Compound & Case & Theory & Remark & Result \\
\hline
non-crystalline HfO2 with an areal fluorine density of 6.7 atoms nm⁻² & reaction F* + Hf(NMe2)4 → NMe2* + HfF(NMe2)3 (Hf(NMe2)4 = tetrakis(dimethylamido)hafnium), cell footprint 1.19 nm², gas pressure set to 10 Pa & transition-state theory on optB88-vdW//r²SCAN+rVV10 & r2SCAN+rVV10 missed its lab check on sticking probabilities; crowded by its periodic images; one patch of a glass that a learned potential made; the slab has a lower form & Arrhenius activation energy referenced to the adsorbed state at 250 °C 0.58 eV; log10 of the first-order rate constant for reaction of the adsorbed species, in s⁻¹, at 250 °C 6.9; lg(k_rev/s⁻¹), T = 250 °C 9.5; log10(forward TOF / s⁻¹) at 250 °C, without the back reaction 4.1 \\
amorphous SiO2 with a methylated surface, used as a model of SiOCH, having 2.8 Si-CH3 and 1.4 OH per square nanometer & reaction O-H* + Ru(tmm)(CO)3 → O-Ru(CO)3(tmm·H)* (Ru(tmm)(CO)3 = tricarbonyl(trimethylenemethane)ruthenium) at a full inhibitor layer of (tert-butyl)(dimethylamino)dimethylsilane (bound by SiMe2(tBu)(NMe2) + H* → SiC6H15* + C2H7N; 0.7 per nm²), cell footprint 1.45 nm², gas pressure set to 10 Pa & transition-state theory on optB88-vdW//r²SCAN+rVV10 & not checked against measurements; one patch of a glass that a learned potential made; the slab may have a lower form; with estimated vibrations & Arrhenius activation energy referenced to the adsorbed state at 250 °C 1.73 eV; log10 of the first-order rate constant for reaction of the adsorbed species, in s⁻¹, at 250 °C -3.6; lg(k_rev/s⁻¹), T = 250 °C 4.8; log10(forward TOF / s⁻¹) at 250 °C, without the back reaction -10.6 \\
clean TiN(100) surface & reaction Mo(CO)6 → Mo(CO)5* + CO* at a full inhibitor layer of 1-hexyne (bound by BuCCH → C6H9* + ½ H2; 5.6 per nm²), cell footprint 1.78 nm², gas pressure set to 10 Pa & transition-state theory on rev-vdW-DF2//r²SCAN+rVV10 & not checked against measurements; from a constrained structure, not a true saddle; its electronic state is in doubt; the inhibitors move aside, over an unknown barrier; with estimated vibrations & Arrhenius activation energy referenced to the adsorbed state at 250 °C 4.21 eV; log10 of the first-order rate constant for reaction of the adsorbed species, in s⁻¹, at 250 °C -30.0 \\
a-MoO3 with 4.1 OH/nm² (Mo native oxide model) & reaction Mo(PhEt)2 → Mo(PhEt)* + PhEt (Mo(PhEt)2 = bis(ethylbenzene)molybdenum), cell footprint 1.46 nm², gas pressure set to 10 Pa & transition-state theory on optB88-vdW//r²SCAN+rVV10 & r2SCAN+rVV10 missed its lab check on sticking probabilities; a lower path may exist; an upper limit; from a constrained structure, not a true saddle; one patch of a glass that a learned potential made; with estimated vibrations & Arrhenius activation energy referenced to the adsorbed state at 250 °C 0.82 eV; log10 of the first-order rate constant for reaction of the adsorbed species, in s⁻¹, at 250 °C 4.7; log10 of the reaction probability at 250 °C 0.0 \\
bare Co(0001) & reaction Ru(PhEt)(Et-chd) → Ru(Et-chd)* + PhEt* (Ru(PhEt)(Et-chd) = (1-ethyl-1,4-cyclohexadiene)(ethylbenzene)ruthenium), 1.47 nm² cell, gas at 10 Pa & transition-state theory on r²SCAN+rVV10 & this method missed its lab check on sticking probabilities; from a constrained structure, not a true saddle; the adsorbed molecule has a nearly broken bond; with estimated vibrations & Arrhenius activation energy referenced to the adsorbed state at 250 °C 0.29 eV; log10(A / s⁻¹) for the reaction from the adsorbed state at 250 °C 14.7; log10 of the first-order rate constant for reaction of the adsorbed species, in s⁻¹, at 250 °C 11.9 \\
0.50 ML O/W(110) in the (2×1) phase (3-fold hollow sites) & reaction Ru(EtCp)2 → C14H17Ru* + H* (by C-H scission, on the surface's metal atoms; Ru(EtCp)2 = bis(ethylcyclopentadienyl)ruthenium), cell footprint 1.13 nm², gas pressure set to 10 Pa & transition-state theory on rev-vdW-DF2//r²SCAN+rVV10 & this method missed its lab check on sticking probabilities & Arrhenius activation energy referenced to the adsorbed state at 250 °C 0.47 eV; log10 of the first-order rate constant for reaction of the adsorbed species, in s⁻¹, at 250 °C 7.9; lg(k_rev/s⁻¹), T = 250 °C 4.9; log10 of the reaction probability at 250 °C -2.0 \\
clean Cu(111) surface & reaction HfCp2Me2 → Hf(C5H5)2Me* + Me* (HfCp2Me2 = bis(cyclopentadienyl)dimethylhafnium) at a full inhibitor layer of 3-hexyne (bound by hexyne → C6H9* + ½ H2; 2.7 per nm²), cell footprint 1.48 nm², gas pressure set to 10 Pa & transition-state theory on rev-vdW-DF2//r²SCAN+rVV10 & not checked against measurements; from a constrained structure, not a true saddle; the inhibitors move aside, over an unknown barrier; with estimated vibrations & Arrhenius activation energy referenced to the adsorbed state at 250 °C 1.61 eV; log10 of the first-order rate constant for reaction of the adsorbed species, in s⁻¹, at 250 °C -3.5; log10(forward TOF / s⁻¹) at 250 °C, without the back reaction -13.4 \\
disordered RuO2 layer on Ru(0001), with 3.8 OH per nm² (a model of ruthenium's native oxide), carrying the product of O-H* + MoO2Br2 → O-MoO2Br* + HBr & reaction MoO2Br* + H2 → MoHO2* + HBr, 1.57 nm² cell, gas at 10 Pa & transition-state theory on r²SCAN+rVV10 & not checked against measurements; one patch of a glass that a learned potential made & Arrhenius activation energy referenced to the adsorbed state at 250 °C 1.37 eV; log10(A / s⁻¹) for the reaction from the adsorbed state at 250 °C 10.0; log10 of the first-order rate constant for reaction of the adsorbed species, in s⁻¹, at 250 °C -3.2; lg(k_rev/s⁻¹), T = 250 °C 9.6; k_B T² d ln k_des/dT for the gaseous product at 250 °C 0.32 eV; log10 of the pre-exponential factor for product desorption in s⁻¹ at 250 °C 15.1 \\
Cu2O(100) with 5.6 bridging OH per nm² (a model of copper's native oxide), carrying the product of Ru(cymene)(chd) → C16H21Ru* + H* (by C-H scission, and then H2O leaves to the gas, taking the surface's OH with it) & reaction Ru(cymene)(C6H7)* + H2 → Ru(C6H7)(H2)* + cymene (with the co-reactant's H-H bond parted), cell footprint 1.43 nm², gas pressure set to 10 Pa & transition-state theory on optB88-vdW//r²SCAN+rVV10 & not checked against measurements; a lower path may exist; crowded by its periodic images; from a constrained structure, not a true saddle; the precursor's own reaction is doubtful; with estimated vibrations & Arrhenius activation energy referenced to the adsorbed state at 250 °C 1.54 eV; log10 of the first-order rate constant for reaction of the adsorbed species, in s⁻¹, at 250 °C -2.4 \\
Mo(110), with half a layer of O in threefold hollows (2×1) & reaction MoO2Cl2 → MoOCl2* + O* at a full inhibitor layer of butanethiol (bound by BuSH → C4H9S* + ½ H2; 5.0 per nm²), less one molecule per cell,, 1.82 nm² cell, gas at 10 Pa & transition-state theory on optB88-vdW//r²SCAN+rVV10 & not checked against measurements; from a constrained structure, not a true saddle; the inhibitors move aside, over an unknown barrier; the reference layer relaxed to a lower form; the top may be a constrained point on the way into the layer; with estimated vibrations & Arrhenius activation energy referenced to the adsorbed state at 400 °C 0.77 eV; log10 of the first-order rate constant for reaction of the adsorbed species, in s⁻¹, at 400 °C 6.1; lg(k_rev/s⁻¹), T = 400 °C 2.8; log10(forward TOF / s⁻¹) at 400 °C, without the back reaction -1.7 \\
bare a-Al2O3 & reaction Mo(PhEt)2 → Mo(PhEt)* + PhEt (Mo(PhEt)2 = bis(ethylbenzene)molybdenum), cell footprint 1.11 nm², gas pressure set to 10 Pa & transition-state theory on HSE06-D3(BJ)//r²SCAN+rVV10 & r2SCAN+rVV10 missed its lab check on sticking probabilities; a lower path may exist; crowded by its periodic images; from a constrained structure, not a true saddle; includes a rearrangement of the surface; one patch of a glass that a learned potential made; with estimated vibrations & Arrhenius activation energy referenced to the adsorbed state at 250 °C 1.27 eV; log10 of the first-order rate constant for reaction of the adsorbed species, in s⁻¹, at 250 °C -1.2 \\
native cobalt oxide, modelled as wurtzite CoO(0001) with 5.7 bridging OH/nm² & reaction O-H* + Ru(tmm)(CO)3 → O-Ru(CO)3(tmm·H)* (Ru(tmm)(CO)3 = tricarbonyl(trimethylenemethane)ruthenium) at a full inhibitor layer of butylphosphonic acid (bound by BuPO3H2 → PC4H10O3* + H*; 2.8 per nm²), less one molecule per cell,, cell footprint 1.40 nm², gas pressure set to 10 Pa & transition-state theory on HSE06-D3(BJ)//r²SCAN+rVV10 & not checked against measurements; the reference layer relaxed to a lower form; with estimated vibrations & Arrhenius activation energy referenced to the adsorbed state at 250 °C 1.70 eV; log10 of the first-order rate constant for reaction of the adsorbed species, in s⁻¹, at 250 °C -3.5; lg(k_rev/s⁻¹), T = 250 °C 2.1; log10(forward TOF / s⁻¹) at 250 °C, without the back reaction -8.5 \\
clean Pt(111) surface & reaction MoCl5 → MoCl4* + Cl* at a full inhibitor layer of butanal (bound by butanal → C4H7O* + ½ H2; 5.4 per nm²), cell footprint 1.67 nm², gas pressure set to 10 Pa & transition-state theory on r²SCAN+rVV10 & not checked against measurements; the adsorbed precursor is ionized, so this holds only at about one per cell; the inhibitors move aside, over an unknown barrier; the reference layer relaxed to a lower form; with estimated vibrations & Arrhenius activation energy referenced to the adsorbed state at 400 °C 1.35 eV; log10(A / s⁻¹) for the reaction from the adsorbed state at 400 °C 11.9; log10 of the first-order rate constant for reaction of the adsorbed species, in s⁻¹, at 400 °C 1.8; log10(forward TOF / s⁻¹) at 400 °C, without the back reaction -5.0 \\
clean Ru(0001) surface & reaction MoO2(acac)2 → C10H13MoO6* + H* (by C-H scission; MoO2(acac)2 = bis(acetylacetonato)dioxomolybdenum), cell footprint 1.57 nm², gas pressure set to 10 Pa & transition-state theory on optB88-vdW//r²SCAN+rVV10 & r2SCAN+rVV10 missed its lab check on sticking probabilities; a bond of the adsorbed molecule is much longer than in the gas; a structure isn't fully relaxed & Arrhenius activation energy referenced to the adsorbed state at 250 °C 0.13 eV; log10 of the first-order rate constant for reaction of the adsorbed species, in s⁻¹, at 250 °C 12.4 \\
bare TiC(100) & reaction [C4H9S]* + Hf(NMe2)4 → NMe2* + [C4H9S]Hf(NMe2)3 (Hf(NMe2)4 = tetrakis(dimethylamido)hafnium) at a full inhibitor layer of butanethiol (bound by BuSH → C4H9S* + H*; 2.5 per nm²), less one molecule per cell,, 1.21 nm² cell, gas at 10 Pa & transition-state theory on r²SCAN+rVV10 & not checked against measurements; crowded by its periodic images; from a constrained structure, not a true saddle; with estimated vibrations & Arrhenius activation energy referenced to the adsorbed state at 250 °C 1.50 eV; log10(A / s⁻¹) for the reaction from the adsorbed state at 250 °C 13.1; log10 of the first-order rate constant for reaction of the adsorbed species, in s⁻¹, at 250 °C -1.4 \\
SiC (4H polytype, (0001) surface, one H bound to each top Si) & reaction Si-H* + Hf(OtBu)4 → Si-Hf(OtBu)3* + tBuOH (Hf(OtBu)4 = tetrakis(tert-butoxo)hafnium), cell footprint 1.56 nm², gas pressure set to 10 Pa & transition-state theory on HSE06-D3(BJ)//r²SCAN+rVV10 & r2SCAN+rVV10 missed its lab check on sticking probabilities; from a constrained structure, not a true saddle; on the hexagonally stacked one of this polytype's two terraces; with estimated vibrations & Arrhenius activation energy referenced to the adsorbed state at 250 °C 2.21 eV; log10 of the first-order rate constant for reaction of the adsorbed species, in s⁻¹, at 250 °C -12.5; log10 of the reaction probability at 250 °C -23.6 \\
amorphous Si3N4 with 4.3 NH2 and 4.3 NH per nm² & reaction [C8H17O3P]H* + HfCl4 → [C8H17O3P]HfCl3* + HCl at a full inhibitor layer of octylphosphonic acid (bound by OctPO3H2 + NH2* → PC8H18O3* + NH3; 4.3 per nm²), less one molecule per cell,, 1.16 nm² cell, gas at 10 Pa & transition-state theory on ωB97M-V//r²SCAN+rVV10 & not checked against measurements; from a constrained structure, not a true saddle; its edge-sharing tetrahedra may be unusually reactive; one patch of a glass that a learned potential made; the reference layer relaxed to a lower form; the slab has a lower form; the top may be a constrained point on the way into the layer; with estimated vibrations & Arrhenius activation energy referenced to the adsorbed state at 250 °C 0.18 eV; log10 of the first-order rate constant for reaction of the adsorbed species, in s⁻¹, at 250 °C 10.3; log10 of the reaction probability at 250 °C -3.2 \\
bare C54-TiSi2(001) & reaction C2H3O2* + H2 → AcOH + H* at a full inhibitor layer of acetic acid (bound by AcOH → C2H3O2* + H*; 3.2 per nm²), 1.57 nm² cell, gas at 10 Pa & transition-state theory on rev-vdW-DF2//r²SCAN+rVV10 & r2SCAN+rVV10 missed its lab check on layers' densities and losses; other bonds change too; the saddle covers only part of the step; the slab has a lower form & Arrhenius activation energy referenced to the adsorbed state at 250 °C 0.91 eV; log10 of the first-order rate constant for reaction of the adsorbed species, in s⁻¹, at 250 °C 2.8; lg(k_rev/s⁻¹), T = 250 °C 11.5; log10 of the reaction probability at 250 °C -11.1 \\
clean Rh(111) surface & reaction [C4H9S]* + MoCl5 → Cl* + [C4H9S]MoCl4 at a full inhibitor layer of butanethiol (bound by BuSH → C4H9S* + ½ H2; 7.0 per nm²), cell footprint 0.99 nm², gas pressure set to 10 Pa & transition-state theory on optB88-vdW//r²SCAN+rVV10 & not checked against measurements; a surface atom is drawn up, over an unknown barrier; an inhibitor lifts off the surface, over an unknown barrier; from a constrained structure, not a true saddle; its electronic state is in doubt; r2SCAN+rVV10's magnetism here may be an artefact; the adsorbed precursor is ionized, so this holds only at about one per cell; with estimated vibrations & Arrhenius activation energy referenced to the adsorbed state at 400 °C 3.68 eV; log10 of the first-order rate constant for reaction of the adsorbed species, in s⁻¹, at 400 °C -15.9 \\
W native oxide, modeled as a-WO3 with 4.1 OH/nm² & reaction O-H* + Ru(tmm)(CO)3 → O-Ru(CO)3(tmm·H)* (Ru(tmm)(CO)3 = tricarbonyl(trimethylenemethane)ruthenium) at a full inhibitor layer of 3-hexyne (bound by hexyne + H* → C6H11*; 2.7 per nm²), less one molecule per cell,, cell footprint 1.46 nm², gas pressure set to 10 Pa & transition-state theory on r²SCAN+rVV10 & not checked against measurements; one patch of a glass that a learned potential made; with estimated vibrations & Arrhenius activation energy referenced to the adsorbed state at 250 °C 1.23 eV; log10(A / s⁻¹) for the reaction from the adsorbed state at 250 °C 13.0; log10 of the first-order rate constant for reaction of the adsorbed species, in s⁻¹, at 250 °C 1.1; lg(k_rev/s⁻¹), T = 250 °C 7.0; log10(forward TOF / s⁻¹) at 250 °C, without the back reaction -6.4 \\
amorphous TiO2 surface with an OH density of 4.1 nm⁻² & reaction O-[C3H9Si]* + TiCl4 → O-TiCl3* + [C3H9Si]Cl at a full inhibitor layer of (dimethylamino)trimethylsilane (bound by SiMe3(NMe2) + H* → SiC3H9* + C2H7N; 3.4 per nm²), cell footprint 1.46 nm², gas pressure set to 10 Pa & transition-state theory on optB88-vdW//r²SCAN+rVV10 & not checked against measurements; one patch of a glass that a learned potential made; with estimated vibrations & Arrhenius activation energy referenced to the adsorbed state at 250 °C 1.37 eV; log10 of the first-order rate constant for reaction of the adsorbed species, in s⁻¹, at 250 °C -0.1; lg(k_rev/s⁻¹), T = 250 °C 0.6; log10 of the reaction probability at 250 °C -9.4 \\
unpassivated (010)-oriented NiSi (Pnma axes, with b the smallest lattice constant) & reaction MoCl5 → MoCl4* + Cl* at a full inhibitor layer of (dimethylamino)trimethylsilane (bound by SiMe3(NMe2) → SiC5H14N* + ½ H2; 0.9 per nm²), cell footprint 1.13 nm², gas pressure set to 10 Pa & transition-state theory on rev-vdW-DF2//r²SCAN+rVV10 & not checked against measurements; an unconfirmed saddle; the slab has a lower form; with estimated vibrations & Arrhenius activation energy referenced to the adsorbed state at 400 °C 0.26 eV; log10 of the first-order rate constant for reaction of the adsorbed species, in s⁻¹, at 400 °C 11.2; log10(forward TOF / s⁻¹) at 400 °C, without the back reaction 4.1 \\
AlN(0001), with NH2 on three in four of the top Al atoms and NH3 on the rest, carrying the product of N-H* + MoO2(acac)2 → N-MoO(OH)(acac)2* & reaction MoO(OH)(acac)2* + H2 → MoHO(OH)(acac)* + Hacac, cell footprint 1.00 nm², gas pressure set to 10 Pa & transition-state theory on r²SCAN+rVV10 & not checked against measurements; an unconfirmed saddle; the adsorbed and transition states count from slightly different forms of the surface; the polar slab has an unscreened field; the precursor's own reaction is doubtful; the saddle covers only part of the step; with estimated vibrations & Arrhenius activation energy referenced to the adsorbed state at 250 °C 1.07 eV; log10(A / s⁻¹) for the reaction from the adsorbed state at 250 °C 12.3; log10 of the first-order rate constant for reaction of the adsorbed species, in s⁻¹, at 250 °C 1.9 \\